Computed values

Q: What does rVV10 give for C8H9NTe [P-1]?
A: The volume is 10.8 Å³/atom.

Task: estimate the DFT (r2SCAN) result for Ca2HfO4 [I4/mmm, tetragonal].
Answer: electron effective mass 0.53 m_e

Q: What does SG4 give for ScInSe2 [P-3m1, trigonal] (same cell size and shape as ScInTe2)?
A: The computed band gap is 0.00 eV.

Q: What does hybrid DFT (HSE06) give for GaAlBSb3 [Cm, monoclinic]?
A: The electron effective mass is 0.22 m_e.

Q: What does hybrid DFT (HSE06) give for ZrNb2VN4 [P2/m, monoclinic] (AFM, alternating (010) planes)?
A: The largest spin moment on one atom is 2.203 μB.

Q: What does MACE-MPA-0 (machine-learned potential) give for Co4AgNi [P-6m2, hexagonal]?
A: The volume is 12.2 Å³/atom.

Q: What does DFT-LDA give for Ta5Nb5Mn2 [Pmm2, orthorhombic] (52% unlike-species pairs, Pmm2 ordering) (remark: doubtful: it includes the strain energy of another functional's geometry)?
A: The formation energy is 0.02 eV/atom.

Q: What does MS-B86bl give for Li2NbF6 [P312, trigonal]?
A: The density of states within about 0.2 eV of the Fermi level is 1.136 states/eV per atom.